Calculated properties

## splitting of Ir(CH2CHCH2)(CO)3* into co-products Ir(CO)3* and CH2CHCH2* on the (100) face of iridium
rev-vdW-DF2 results
remark: it probably has a faster way to split
stretched Ir-C bond length in the TS geometry (bond breaking): 2.37 Å
transition-state imaginary-mode wavenumber with immobile slab atoms, sign dropped: 231 1/cm
Q_ads^TS (Bader, net): -0.27 e
ZPE difference between transition state and initial state: -0.03 eV

## reaction IrCl(CO)* → IrCl* + CO* on Si-terminated IrSi(011) (axes b < a < c) precovered with 2.5 Cl per nm², cell cross-section 1.57 nm^2
rev-vdW-DF2 results
stretched Ir-C bond length in the TS geometry (bond breaking): 2.59 Å
transition-state imaginary-mode wavenumber with immobile slab atoms, sign dropped: 125 1/cm
Q_ads^TS (Bader, net): -0.88 e
ZPE difference between transition state and initial state: -0.02 eV